{"compound": "C1 Te1 Ti2", "space_group": "R3m, No. 160", "method": "r2SCAN", "plasma frequency ωp [eV]": 2.87, "RMS Fermi velocity [×10⁵ m/s]": 4.55, "resistivity–mean free path product (ρλ) [×10⁻¹⁶ Ω m²]": 27.7, "smallest principal plasma frequency [eV]": 2.53, "largest intraband plasma frequency [eV]": 3.03, "electrical resistivity times electron mean free path (ρ·λ) for transport along the best axis [×10⁻¹⁶ Ω m²]": 25.1}
{"compound": "Ag5 Ca3 Ga6", "space_group": "Immm, No. 71", "method": "r2SCAN", "plasma frequency ωp [eV]": 4.36, "RMS Fermi velocity [×10⁵ m/s]": 6.40, "resistivity–mean free path product (ρλ) [×10⁻¹⁶ Ω m²]": 18.2, "smallest principal plasma frequency [eV]": 3.32, "largest intraband plasma frequency [eV]": 5.31, "electrical resistivity times electron mean free path (ρ·λ) for transport along the best axis [×10⁻¹⁶ Ω m²]": 13.0}
{"compound": "Ba1 Mn4 P4 Y1", "space_group": "P4/mmm, No. 123", "method": "r2SCAN", "total magnetic moment per atom [Bohr magnetons per atom]": 0.0}
{"compound": "Pb1 Se4 Th1 Tl2", "space_group": "P2/m, No. 10", "method": "r2SCAN+rVV10", "average Bader charge of Tl [e]": 0.56, "average Bader charge of Pb [e]": 0.95, "average Bader charge of Th [e]": 2.20, "average Bader charge of Se [e]": -1.07}
{"compound": "La4Sb3Se", "space_group": "P2/c", "method": "r2SCAN+rVV10", "electric field gradient (EFG) Vzz at selenium nuclei [×10²¹ V/m²]": 0.86, "quadrupole asymmetry parameter for selenium": 0.85}
{"compound": "Ag1 Al1 Ca6", "space_group": "I4/mmm, No. 139", "method": "r2SCAN", "volume per atom [Å^3/atom]": 34}
{"compound": "C5H10N2O5", "space_group": "C2/c, No. 15", "method": "HSE06", "calculated energy gap [eV]": 6.6}
{"compound": "CuFe2Cl6", "space_group": "Cc", "method": "r2SCAN+U+rVV10 shifted to the HSE06 gap", "long-wavelength index of refraction": 2.16, "electronic dielectric constant": 4.67, "refractive index at 589 nm": 1.59, "static electronic birefringence": 0.489, "optical birefringence at 589 nm": 0.673, "direct absorption onset at α = 1 μm⁻¹ [eV]": 1.36}
{"compound": "O9 Rh2 Sc1 Sr4", "space_group": "P321, No. 150", "method": "r2SCAN shifted to the HSE06 gap", "index of refraction at 589 nm for light polarized perpendicular to the c-axis": 2.08, "RI at 589 nm (along c)": 1.71}
{"compound": "Ba1 Ca1 Ni1 Sr2", "space_group": "P4/mmm, No. 123", "method": "r2SCAN", "reflectivity at 450 nm [%]": 55, "reflectivity at 550 nm [%]": 49, "reflectivity at 633 nm [%]": 50, "reflectivity at 650 nm [%]": 52}
{"compound": "V5Mo4Ru", "space_group": "P4/mmm", "method": "r2SCAN", "bulk modulus B [GPa]": 246}
{"compound": "Br5 Fr2 Sc1", "space_group": "P4/mmm, No. 123", "method": "HSE06", "calculated energy gap [eV]": 4.1}
{"compound": "Ag5 F12 Ni2", "space_group": "C2/m, No. 12", "method": "r2SCAN+U", "calculated energy gap [eV]": 0.4}
{"compound": "C4 N1 Zr5", "space_group": "R-3m, No. 166", "method": "r2SCAN", "electric field gradient (EFG) Vzz at nitrogen nuclei [×10²¹ V/m²]": -0.94, "quadrupole asymmetry parameter for nitrogen": 0.00, "modulus of the nitrogen nuclear quadrupole coupling e²Qq/h [MHz]": 0.467, "max. NQR freq. (N) [MHz]": 0.350}
{"compound": "Cr1 Ge1 Hf1", "space_group": "I4/mmm, No. 139", "method": "r2SCAN", "interband ε2 at 3 eV": 13, "interband ε2 at 5 eV": 8.6}
{"compound": "Al2 Rh5 Si1", "space_group": "Pbam, No. 55", "method": "r2SCAN", "elastic constant C11 [GPa]": 358, "elastic constant C12 [GPa]": 148, "elastic constant C13 [GPa]": 171, "elastic constant C22 [GPa]": 379, "elastic constant C23 [GPa]": 170, "elastic constant C33 [GPa]": 381}
{"compound": "Ba3CoNb2O9", "space_group": "P-3m1", "method": "r2SCAN+U", "ab-plane effective electron mass [m_0]": 0.84, "electron m* (∥ c) [m_0]": 0.98}
{"compound": "EuNi12B6", "space_group": "R-3m", "method": "r2SCAN", "interband ε2 at 0.5 eV": 89, "interband ε2 at 0.75 eV": 57, "interband ε2 at 1 eV": 43, "interband ε2 at 1.25 eV": 27, "interband ε2 at 1.5 eV": 24, "interband ε2 at 2 eV": 17}
{"compound": "Au1 Cu2 Pd1", "space_group": "P4/mmm, No. 123", "method": "r2SCAN", "average Bader charge of Pd [e]": -0.21, "average Bader charge of Cu [e]": 0.31, "average Bader charge of Au [e]": -0.41}
{"compound": "In5 Sn1 Y6", "space_group": "Immm, No. 71", "method": "r2SCAN", "elastic constant C44 [GPa]": 38.9, "elastic constant C55 [GPa]": -0.3, "elastic constant C66 [GPa]": 39.6}
{"compound": "Sc4MgAgIn2", "space_group": "R-3m", "method": "r2SCAN", "interband ε2 at 3 eV": 9.3, "interband ε2 at 5 eV": 7.8}
{"compound": "Ag3 P7 Si1", "space_group": "P21/m, No. 11", "method": "r2SCAN", "hole effective mass along b [m_0]": 0.40, "mh* at 4° from [10−1] [m_0]": 0.67, "mh* at 5° from [101] [m_0]": 1.9}
{"compound": "RbTbSeS", "space_group": "R3m", "method": "r2SCAN+rVV10 shifted to the HSE06 gap", "long-wavelength index of refraction": 2.22, "electronic dielectric constant": 4.91, "refractive index at 589 nm": 2.34, "static electronic birefringence": 0.099, "optical birefringence at 589 nm": 0.134, "V-number": 13}
{"compound": "P1 Sb1 Sr2 Zn1", "space_group": "Cmc21, No. 36", "method": "r2SCAN+rVV10", "dE_g/dP [meV/GPa]": -28.3, "calculated volume deformation potential of the band gap aV [eV]": 1.17, "calculated aV (lowest direct gap) [eV]": 1.02, "bulk modulus of elasticity [GPa]": 41.5}